GGA-PBEsol gives GeSi4C5 (space group R3m) (at 2.5 GPa) a mean density of states in a window of roughly ±0.2 eV centred on EF of 0.159 states/eV per atom.

GGA-PBEsol gives VHf7 (space group P-6m2) (under biaxial strain of -1% in the (0001) plane) (remark: doubtful) a relative change in the (0001) interplanar spacing of 0.898 %.

LDA gives ordered Hf0.25Ti0.75O2 (space group P2) (-1% uniaxial deformation along [001]) a calculated band gap of 2.7 eV.

HSE03 predicts that TiSi3C4 (space group P3m1) has a calculated band gap of 1.5 eV.

GGA-PBEsol predicts that ordered PbTe0.5S0.5 (space group P4/mmm) (remark: doubtful: the gap is so narrow that the bands may be crossed or inverted) has a calculated band gap of 0.1 eV.

LDA gives SnMnCl6 (space group R3) (under biaxial strain of +3% in the (0001) plane) a calculated band gap of 1.1 eV.

MACE-MPA-0+D3(BJ) (machine-learned potential) predicts that AsSbSe2Te (space group R3m) has a volume of 26 Å³ per atom.

vdW-DF-cx predicts that MoCrN2 (space group Pmm2) has a mean density of states in a window of roughly ±0.2 eV centred on EF of 0.622 states/eV per atom and a ⟨vF⟩ of 3.557 10⁵ m/s.

SevenNet-l3i5 (machine-learned potential) predicts that La2BeAs2Te (space group P-6m2) has a formation energy from the elements of -1.0 eV per atom.

LAK gives ZnLu2S4 (space group Fd-3m) a hole eff. mass (directional harmonic avg.) of 0.531 m0.

PET-MAD-S 1.6+D3(BJ) (machine-learned potential) gives ordered GaSe0.75S0.25 (space group P3m1) an elastic tensor component C44 of 10.40 GPa.

r2SCAN+rVV10 predicts that magnesium bromide (space group R-3m) has a calculated direct gap Eg,dir of 5.163 eV. Measurements on MgBr2 (P-3m1) find a band gap of 8.2 eV.